First-principles data

amorphous InGaZnO4, In atom (bonded to 6 O; 3.87 Å from the defect) at interstitial H (charge +1; as a hydroxyl; nearest metals Ga at 2.5 Å, Zn at 2.6 Å, Zn at 2.7 Å, In at 2.7 Å and Zn at 3.1 Å); DFT-r2SCAN (remark: such values missed their lab check, which had only other elements; a learned potential made the glass); nuclear quadrupole interaction constant C_Q(¹¹⁵In): -174 MHz; EFG asymmetry parameter η: 0.48